[LDA on r²SCAN+rVV10 geometries] a free-standing (001) film of 6 cation layers cut from polar orthorhombic (Pca21) Hf0.5Zr0.5O2, polar axis c, Hf and Zr in alternate planes, with 1 H2O taken up on each face and 1 × (H⁺ taken off on the positive face and H⁺ added on the negative face) per 26 Å² cell (remark: not checked against measurements; sensitive to the arrangement of H): E_vac(P+ face) − E_vac(P− face) = 1.16 eV
[HSE06 on r²SCAN+rVV10 geometries] substrate-free HfO2 film with a thickness of 6 cation layers, cut parallel to the (011) plane of the polar Pca21 crystal, bulk polarization along c, pristine surfaces (remark: not checked against measurements; it may have no barrier to the lower form; only metastable): E_vac(P+ face) − E_vac(P− face) = -1.40 eV
[PBEsol on r²SCAN+rVV10 geometries] substrate-free ZrO2 film with a thickness of 6 cation layers, cut parallel to the (001) plane of the polar Pca21 crystal, 27 Å² surface cell with NH occupying 1 of the O sites on each side, polar along [001], faces identified by polarization as cut (remark: not checked against measurements; the film left that phase as it relaxed, and what it became depends on the search; sensitive to the arrangement of H): E_vac(P+ face) − E_vac(P− face) = 0.00 eV